{"formula": "rhombohedral RbBiSTe", "sg": "R3m", "xc": "DFT-PBEsol", "K_0 [GPa]": 33}
{"formula": "monoclinic ordered IrNiGe1.5Si0.5", "sg": "Pm", "case": "+3% biaxial strain in the (010) plane", "xc": "DFT (LDA)", "density of states within about 0.2 eV of the Fermi energy [states/eV per atom]": 0.409, "mean biaxial stress (tension positive) [GPa]": 4.501}
{"formula": "cubic K3SbO4", "sg": "P-43n", "case": "-1.5% biaxial strain in the (001) plane", "xc": "DFT-r2SCAN", "strain energy per atom [meV/atom]": 2.689, "mean biaxial stress (tension positive) [GPa]": -1.232}
{"formula": "rhombohedral Al5N3PSb", "sg": "R3m", "xc": "PET-OMAD-S (machine-learned potential)", "enthalpy of formation [eV atom⁻¹]": -0.7}
{"formula": "triclinic C14H12N2S4", "sg": "P-1", "case": "at 2 GPa", "xc": "DFT (LDA)", "hole effective mass (harmonic mean over directions) [m0]": 2.981}
{"formula": "Co2Cu2NiAg", "sg": "Amm2", "xc": "DFT-PBEsol", "net magnetization [μB/atom]": 0.7}
{"formula": "La3CuSnSe7", "sg": "P63", "case": "+1% biaxial strain in the (0001) plane", "xc": "DFT-PBEsol", "calculated lowest direct bandgap [eV]": 1.297}
{"formula": "triclinic C32H30O8S2", "sg": "P-1", "case": "at 0.5 GPa", "xc": "HISS", "remark": "doubtful: the k-points may have missed a band edge, or a crossing of bands", "electron effective mass m* [m0]": 3.61}
{"formula": "InGaMgO4", "sg": "R3m", "xc": "HISS", "calculated lowest direct bandgap [eV]": 5.077}
{"formula": "cubic Cs2NaSbF6", "sg": "Fm-3m", "xc": "DFT-r2SCAN", "median optical transition energy [eV]": 11.80}
{"formula": "A15 V3Sb", "xc": "DFT-r2SCAN", "enthalpy of formation [eV atom⁻¹]": -0.3}
{"formula": "tetragonal lutetium orthoniobate (LuNbO4)", "sg": "I41/amd", "xc": "DFT-HSE06", "calculated electronic band gap [eV]": 5.8}